Li2Cu3Ga [R-3m]
functional: PBEsol
magnetic moment: 0.00 μB per atom

TaMoO5 [C2/c]
functional: r2SCAN
E_form: -2.51 eV/atom

HfTeO5 [Cc], neutral oxygen vacancy, O-rich regime
functional: r2SCAN
energy of formation: 1.98 eV

Li2Ga2GeS6 [Fdd2], (110) surface plane
functional: r2SCAN
γ_surf: 0.65 J/m²

MnFeCo2 [Fm-3m]
functional: r2SCAN
E_form: -0.20 eV/atom

thallium hafnium bromide (Tl2HfBr6) [R-3]
functional: HSE06
theoretical bandgap energy: 4.06 eV

La2Rh3Bi2 [I2_13], (110) surface plane
functional: the study of adsorption in HSE06 (starting from r²SCAN's structures)
DFT-HSE06 adsorption energy of atomic hydrogen: -0.59 eV
HSE06 adsorption energy of CO: -2.188 eV
atomic hydrogen adsorption energy minus CO adsorption energy with the HSE06 hybrid functional: 1.60 eV

Ca3Al3N5 [P-1]
functional: r2SCAN
electron band mass: 0.40 m₀

olivine-type Mg2SiS4 [Pnma], (011) surface
functional: r²SCAN+rVV10
γ_surf: 0.77 J/m²

TiGeSi [Cmcm]
functional: r2SCAN
E_form: -0.47 eV/atom

laihunite (Fe3Si2O8), ion: Cu, by: interstitial, directions: 1
functional: a learned potential (on structures that it relaxed and DFT didn't)
copper interstitial migration energy along the most favorable pathway (machine-learning potential): 2.802 eV

La5Sb4Br [Immm], (010) surface plane
functional: r²SCAN+rVV10
γ_surf: 0.65 J/m²